| formula | symmetry | case | method | remark | result |
|---|---|---|---|---|---|
| otherwise H-covered 4H-SiC(0001) | - | reaction SiH3* → SiH2* + H* (decomposition of an adsorbed fragment; the group's H moves to a surface Si atom that is two bonds from its site) at two neighbouring top atoms (Si-SiH3 and bare Si), 0.98 nm² cell | RPBE//r2SCAN+rVV10 | r2SCAN+rVV10 missed its lab check on barriers | activation barrier 0.43 eV; reverse barrier 0.46 eV |
| GeSi3 | P-4m2 | Gd incorporated on the Si sublattice (Gd_Si), ordered alloy, host site 2g (neighbors: 2 × Si, 2 × Ge, ⟨d⟩ = 2.38 Å) | DD-RSH-CAM | - | distance from the Gd atom to its nearest neighbour, Ge (charge +1) 2.72 Å; displacement of the Gd atom from the lattice site (charge +1) 1.00 Å; distance from the Gd atom to its nearest neighbour, Ge (charge 0) 2.74 Å; displacement of the Gd atom from the lattice site (charge 0) 0.90 Å; distance from the Gd atom to its nearest neighbour, Si (charge -1) 2.80 Å; displacement of the Gd atom from the lattice site (charge -1) 0.99 Å |